{"formula": "tetragonal Cu2Ag5I8", "sg": "P-42m", "xc": "r2SCAN meta-GGA", "formation energy per atom [eV atom⁻¹]": -0.26}
{"formula": "orthorhombic GaCuBaNa2Si3", "sg": "Pmn21", "case": "neutral V_Cu center, Cu-rich regime", "xc": "r2SCAN meta-GGA", "energy of formation [eV]": 1.14}
{"formula": "cubic BiLa3O", "sg": "Pm-3m", "xc": "r2SCAN+rVV10", "volume [Å3/atom]": 25.7}
{"formula": "rhombohedral Al5Ir2Ni5Si3", "sg": "R3m", "xc": "r2SCAN meta-GGA", "compression modulus [GPa]": 194}
{"formula": "Ir2CuP2Br", "sg": "I4/mmm", "xc": "r2SCAN meta-GGA", "volume [Å3/atom]": 18.2}
{"formula": "Ba3Au(PF6)8", "sg": "Fmm2", "xc": "r2SCAN meta-GGA", "formation energy per atom [eV atom⁻¹]": -2.93}
{"formula": "(1 1 1) tetragonal Al2TaTi surface", "sg": "P4/mmm", "xc": "r2SCAN meta-GGA", "workfunction [eV]": 4.53}
{"formula": "trigonal Sc3O", "sg": "P-3m1", "xc": "a learned potential, Reuss's bound at 300 K, on a structure that the potential relaxed and DFT didn't", "Reuss bulk modulus at 300 K from a machine-learning interatomic potential [GPa]": 76.5}
{"formula": "CdBe3Te4", "sg": "Pmn21", "case": "Sb on Te's site", "xc": "r2SCAN+rVV10, against HSE06's band edges", "acceptor level position above Ev [eV]": 0.52, "deepest defect level measured from the nearest band edge [eV]": 0.52, "acceptor PL peak energy [eV]": 1.79, "classical energy barrier to non-radiative capture at the defect [eV]": 3.17}
{"formula": "monoclinic Cr3SbO6", "sg": "P2/c", "xc": "r2SCAN+U", "formation energy per atom [eV atom⁻¹]": -2.13}
{"formula": "Pb2GeO6", "sg": "P42/mnm", "case": "interstitial Cu", "xc": "r2SCAN meta-GGA", "single-atom copper binding energy in the host [eV]": 0.26, "relaxation volume Ω_rel of an interstitial copper atom [Å³]": 27.1, "Δμ_tot of the cell upon incorporation of a single Cu atom [Bohr magnetons]": 0.91}
{"formula": "monoclinic TaLu3O7", "sg": "P21/c", "xc": "r2SCAN meta-GGA", "volume [Å3/atom]": 12.7}
{"formula": "orthorhombic Al2CuPN4", "sg": "Pmn21", "xc": "r2SCAN+rVV10", "magnetic moment per atom [μB per atom]": 0.00}
{"formula": "(1 1 2) tetragonal Ba4CsGe3 surface", "sg": "I4/mcm", "xc": "r2SCAN+rVV10", "surface energy [J m⁻²]": 0.44}
{"formula": "orthorhombic GaFe", "sg": "Pmna", "xc": "r2SCAN meta-GGA", "magnetic moment per atom [μB per atom]": 0.00}
{"formula": "rhombohedral In26NaAs26I", "sg": "R3m", "xc": "HSEsol", "density [g/cm3]": 5.58}
{"formula": "B1 YN", "xc": "r2SCAN meta-GGA", "density [g/cm3]": 5.82, "energy above the convex hull of competing phases [meV/atom]": -334, "atomization energy per atom [eV atom⁻¹]": 6.41, "lab value": "density = 5.9 g/cm³ (cubic, theoretical density), cohesive energy = 1197 kJ/mol, or 6.203 eV per atom (heats of formation)"}
{"formula": "orthorhombic V2TiN3", "sg": "Immm", "xc": "r2SCAN meta-GGA", "formation energy per atom [eV atom⁻¹]": -1.50}
{"formula": "SnTa3S6", "sg": "P63/mcm", "case": "(0001) surface", "xc": "r2SCAN meta-GGA", "surface energy [J m⁻²]": 0.17}
{"formula": "monoclinic Ga15CdAs15Po", "sg": "Cm", "xc": "HSEsol", "magnetic moment per atom [μB per atom]": 0.00}
{"formula": "Mg3CdS4", "sg": "P-43m", "xc": "r2SCAN meta-GGA", "elastic shear modulus [GPa]": 20, "Young's modulus E [GPa]": 54}
{"formula": "monoclinic Ti5Cu2O12", "sg": "P21/c", "xc": "r2SCAN+U+rVV10", "maximum on-site magnetic moment [Bohr magnetons]": 0.66, "energy of the lowest non-ferromagnetic order relative to the ferromagnetic state [meV per magnetic atom]": -27}
{"formula": "monoclinic Ti2SO10H6", "sg": "C2/c", "xc": "r2SCAN meta-GGA", "density [g/cm3]": 2.45, "atomization energy per atom [eV atom⁻¹]": 4.65}
{"formula": "GdHf6NbO16", "sg": "P1", "xc": "r2SCAN meta-GGA", "calculated bandgap energy [eV]": 3.52}